DFT results

| crystal | system | method | remark | energy of the parent bulk crystal relative to the bulk monoclinic (P21/c) phase [meV per cation] |
|---|---|---|---|---|
| unsupported 12-cation-layer Hf$_{0.5}$Zr$_{0.5}$O$_{2}$ (110) slab cleaved from the tetragonal P42/nmc phase | indexed with a = 3.6 Å, b = 3.6 Å, c = 5.2 Å, alternating Hf/Zr layers, no adsorbates | r²SCAN+rVV10 | not checked against measurements | 94.9 |